{"formula": "Ba3N2", "sg": "P-3m1", "xc": "r2SCAN+rVV10", "cell volume per atom [Å3/atom]": 29}
{"formula": "Sr3Ir2Ge3", "sg": "#63", "xc": "r²SCAN", "cell volume per atom [Å3/atom]": 24}
{"formula": "YUO4", "sg": "#166", "xc": "r2SCAN+U", "cell volume per atom [Å3/atom]": 13}
{"formula": "KBeMnTe3", "sg": "#63", "xc": "r2SCAN+rVV10", "cell volume per atom [Å3/atom]": 28}
{"formula": "SrScPt2Cu", "sg": "#119", "xc": "r²SCAN", "cell volume per atom [Å3/atom]": 21}
{"formula": "In2TeO6", "sg": "#136", "xc": "r²SCAN", "cell volume per atom [Å3/atom]": 12}
{"formula": "ordered Ta0.5Nb0.5CoSn", "sg": "#6", "xc": "r²SCAN", "cell volume per atom [Å3/atom]": 17}
{"formula": "ZrZn7", "sg": "#123", "xc": "r²SCAN", "cell volume per atom [Å3/atom]": 15}